DFT results

MnF3 (space group P21/c) | r2SCAN+U shifted to the HSE06 gap | energy at which direct absorption first reaches 1 per micrometre: 2.79 eV | calculated absorption onset relative to the band gap: 0.14 eV | energy at which direct absorption first reaches 10 per micrometre: 2.93 eV | direct absorption coefficient at 589 nm: 0.00 per μm | η_max of an ideal 0.5 μm thick solar cell (direct transitions only): 6.8 %
Ir3Pt (space group R-3m) | r2SCAN | shear modulus μ: 176 GPa | elastic modulus: 452 GPa | Poisson's ratio σ: 0.28 | crystal density: 22.1 g/cm³ | B: 346 GPa | universal anisotropy: 0.20
Mg2MnTiN4 (space group P2/m) | r2SCAN | maximum spin moment within an atomic sphere: 2.60 μB
Sc4Pt2ZnGa (space group R-3m) | r2SCAN | ε2^inter(0.5 eV): 81 | ε2^inter(0.75 eV): 49 | ε2^inter(1 eV): 18 | ε2^inter(1.25 eV): 11 | ε2^inter(1.5 eV): 9.2 | ε2^inter(2 eV): 6.1
NbNi15Ge4 (space group P4/mmm) | r2SCAN | average volume of niobium atoms by Bader partitioning: 11.8 Å^3 | average volume of nickel atoms by Bader partitioning: 10.9 Å^3 | average volume of germanium atoms by Bader partitioning: 12.5 Å^3
AuF (space group I41/amd) | HSE06 | calculated Eg: 1.60 eV
MoCl3 (space group P-31c) | r2SCAN+U+rVV10 | maximum spin moment within an atomic sphere: 2.13 μB
Dy3(SeO3)4F (space group P63mc) | r2SCAN | conduction-band effective mass: 10.00 mₑ
NaNb13O33 (space group C2/m) | r2SCAN shifted to the HSE06 gap | index of refraction at 5° to the a-axis for a wavelength of 589 nm: 2.17 | refractive index nb at 589 nm: 2.23 | principal refractive index at 589 nm (axis nearly normal to the ab plane): 2.26
Y3Bi2Se (space group Immm) | r2SCAN+rVV10 | total DOS at the Fermi energy calculated with SOC: 0.33 per eV per atom
NiPdP (space group P-62m) | r2SCAN | ε2^inter(0.5 eV): 53 | ε2^inter(0.75 eV): 21 | ε2^inter(1 eV): 21 | ε2^inter(1.25 eV): 22 | ε2^inter(1.5 eV): 22 | ε2^inter(2 eV): 17
Mg4Ir7P6 (space group Im-3m) | r2SCAN | average Bader charge of Mg: 1.68 e | average Bader charge of Ir: -0.65 e | average Bader charge of P: -0.37 e
NbPd4Cu (space group C2/m) | r2SCAN | optical reflectivity R at 450 nm: 61 % | optical reflectivity R at 550 nm: 57 % | optical reflectivity R at 633 nm: 59 % | optical reflectivity R at 650 nm: 59 %
Nb8PdSi2Sb4 (space group I-42m) | r2SCAN | Re εr at 633 nm wavelength: 4.1 | imaginary part of the dielectric function at 633 nm: 24
Tl3Pm2HoSe6 (space group C2/m) | r2SCAN+rVV10 | DOS effective mass md* of the conduction band: 2.9 mₑ | effective DOS Nc (T = 300 K): 1.3e+20 per cm³ | splitting between the lowest and second-lowest conduction bands: 0.16 eV | effective mass of holes: 0.28 mₑ | mh* (DOS): 0.30 mₑ | effective density of states in the valence band at 300 K: 4.1e+18 per cm³
L12 Ni3Sn (space group Pm-3m) | r2SCAN | heat of formation: -0.13 eV/atom; vs experiment: Ni3Sn (MgCd3 type, P63/mmc): formation enthalpy -24.6 kcal/mol, or -0.267 eV/atom (298 K)